Simulation summary

## Ti6RhCu (I4/mmm, No. 139), (100) facet, film 6.4 angstroms in thickness
r2SCAN meta-GGA results
mean distance to the nearest neighbour: 2.609 Å
distance between the film's outermost nuclei: 4.394 Å
shortest distance between two atoms: 2.520 Å

## PuTe (Fm-3m, No. 225), (110) facet, film 4.3 angstroms in thickness
DFT (PBEsol) results
mean distance to the nearest neighbour: 3.038 Å
distance between the film's outermost nuclei: 2.822 Å
shortest distance between two atoms: 3.038 Å

## MgPt5Al2 (I4/mmm, No. 139), (100) facet, film 4.0 angstroms in thickness
r2SCAN meta-GGA results
mean distance to the nearest neighbour: 2.517 Å
distance between the film's outermost nuclei: 2.355 Å
shortest distance between two atoms: 2.487 Å

## CrSnO4 (I-4m2, No. 119), (100) facet, film 5.7 angstroms in thickness
r2SCAN meta-GGA results
mean distance to the nearest neighbour: 1.878 Å
distance between the film's outermost nuclei: 4.997 Å
shortest distance between two atoms: 1.760 Å

## ScCr2Te4 (C2/m), (001) surface, 6.1 Å film
DFT (PBEsol) results
mean distance to the nearest neighbour: 2.548 Å
distance between the film's outermost nuclei: 4.458 Å
shortest distance between two atoms: 2.328 Å

## Mn6FeCo5 (Immm, No. 71), (001) facet, film 5.9 angstroms in thickness
DFT (PBEsol) results
mean distance to the nearest neighbour: 2.372 Å
distance between the film's outermost nuclei: 3.989 Å
shortest distance between two atoms: 2.314 Å

## TiFePt2, (100) thin film, ~8 Å thick ({110} of the parent tetragonal lattice), outermost Fe replaced by Mn
DFT (PBEsol) results
remark: doubtful
mean distance to the nearest neighbour: 2.636 Å
height between the outermost atoms: 6.359 Å
distance from a replaced site to the nearest atom of the rest of the film: 2.681 Å

## Au2Cu8Ge, (100) thin film, thickness ≈ 13 Å, indices referred to the ordered cell, Ag substituted for the outermost Au
DFT (PBEsol) results
mean distance to the nearest neighbour: 2.508 Å
height between the outermost atoms: 10.73 Å
distance from a replaced site to the nearest atom of the rest of the film: 2.607 Å